DFT results

rhombohedral YScSbSe (R3m, rhombohedral) was studied in r2SCAN+rVV10, where its electrons per atom (filled shells, Y 4d) equals 2.1, its band centre from the Fermi level (filled shells, Y 4d) equals -2.77 eV, its electrons per atom (filled shells, Sc 3d) equals 1.8, its band centre from the Fermi level (filled shells, Sc 3d) equals -2.70 eV, its electrons per atom (filled shells, Sb 5s) equals 1.5 and its band centre from the Fermi level (filled shells, Sb 5s) equals -9.37 eV.